crystal & space group & system & experiment & method & result \\
\hline
W2Os5AlB2 & P4/mbm & - & - & PBE & volume per atom 12.8 Å^3/atom \\
Ta3Os2C3 & I4/mmm & no spin & - & r²SCAN & K_0 341 GPa \\
CuZn(OH)4 & Pm & - & - & r²SCAN+rVV10 & maximum local magnetic moment 0.69 μB; saturation magnetic polarisation J_s 0.00 T; energy change from FM to the most stable non-FM ordering -4 meV per magnetic atom \\
Tl2YCuTe3 & P6_3/mmc & - & - & PBEsol, Reuss's bound at 300 K & bulk modulus in the Reuss approximation at 300 K calculated with the PBEsol functional 35.5 GPa \\
LiV2HO2 & P-3m1 & - & - & r²SCAN & net magnetic moment μ 0.00 μ_B/atom \\
Rb2CoMnSe4 & C2 & - & - & r²SCAN & net magnetic moment μ 0.00 μ_B/atom \\
CaPd3O4 & Pm-3n & - & - & PBE & net magnetic moment μ 0.00 μ_B/atom \\
In2Se2S & R-3m & - & - & r²SCAN+rVV10 & theoretical density 5.69 g/cc; decomposition energy ΔE_d (compound minus competing phases) 34 meV/atom; cohesive energy (E_coh) 3.43 eV/atom \\
BaYCo2O5 & P4/mmm & - & - & r²SCAN+U & maximum local magnetic moment 2.22 μB; saturation magnetic polarisation J_s 0.00 T; absolute value of the spin polarization at E_F 0.0 %; energy change from FM to the most stable non-FM ordering -32 meV per magnetic atom \\
La4ZrSb5 & I4/m & - & - & r²SCAN & theoretical density 6.35 g/cc; decomposition energy ΔE_d (compound minus competing phases) 63 meV/atom; cohesive energy (E_coh) 4.74 eV/atom; DOS at the Fermi level 0.29 per eV per atom \\
CsGaF3 & Fm-3m & - & - & HSE06 & calculated band gap 5.55 eV \\
RhSbTe & Pmn2_1 & - & - & r²SCAN & net magnetic moment μ 0.00 μ_B/atom \\
Si2B2O7 & C2 & - & - & r²SCAN & theoretical density 2.07 g/cc; decomposition energy ΔE_d (compound minus competing phases) 42 meV/atom; cohesive energy (E_coh) 6.54 eV/atom \\
TlAu2SeBr & P21/m & - & - & HSE06 & calculated band gap 1.68 eV \\
MgBe4CN2 & R-3m & - & - & HSE06 & calculated E_g^dir 5.31 eV \\
Tl2NiMnCl6 & P4/mmm & - & - & r²SCAN+U & formation energy -1.27 eV/atom \\
RbAgSe & P6_3/mmc & - & - & r²SCAN & net magnetic moment μ 0.00 μ_B/atom \\
Ba3MgMn2O6 & C2 & - & - & r²SCAN & theoretical density 5.20 g/cc; decomposition energy ΔE_d (compound minus competing phases) 38 meV/atom; cohesive energy (E_coh) 5.16 eV/atom \\
HfV2 & I4_1/amd & no spin & HfV2 (Laves C15, Fd-3m): density 9.3 g/cm³ & r²SCAN & theoretical density 9.59 g/cc; cohesive energy (E_coh) 5.17 eV/atom; DOS at the Fermi level 2.236 per eV per atom \\
KTi2VO6 & C2/m & - & - & r²SCAN+rVV10 & modulus of rigidity 29 GPa; Young's modulus (Y) 78 GPa \\
manganese tetraboride & P2_1/c & - & - & PBE & modulus of rigidity 240.8 GPa; Young's modulus (Y) 559 GPa \\
Ca2BN2(N3) & C2/m & - & - & r²SCAN & net magnetic moment μ 0.00 μ_B/atom \\
YbIr2 & Fd-3m & - & - & r²SCAN & formation energy -0.73 eV/atom \\
IrCd2 & P4/mmm & - & - & r²SCAN & volume per atom 20.9 Å^3/atom \\
CeCoPa2O8 & P42/nnm & - & - & r²SCAN+U & K_0 191 GPa \\
Ba2InO3Cl & P4/nmm & - & - & r²SCAN & net magnetic moment μ 0.00 μ_B/atom \\
Ca2YF7 & Immm & - & - & r²SCAN & net magnetic moment μ 0.00 μ_B/atom \\
copper(I) tetrafluoroborate & Cmcm & - & - & HSE06 & calculated band gap 3.78 eV \\
Rb2VRh3As4 & P4_2/mcm & - & - & r²SCAN+rVV10 & maximum local magnetic moment 1.43 μB; saturation magnetic polarisation J_s 0.00 T; absolute value of the spin polarization at E_F 0.0 %; energy change from FM to the most stable non-FM ordering -16 meV per magnetic atom \\
ThAuGa & P6_3mc & - & - & r²SCAN & formation energy -0.78 eV/atom \\
SiH3(NH2) & Cmc2_1 & - & - & r²SCAN+D4 & theoretical density 1.06 g/cc \\
NaLi2AlF6 & R3 & - & - & r²SCAN & formation energy -3.44 eV/atom \\